First-principles data

r²SCANh run on Sn5AuAg2P6 (I-42m, no. 121) finished: calculated electronic band gap = 1.11 eV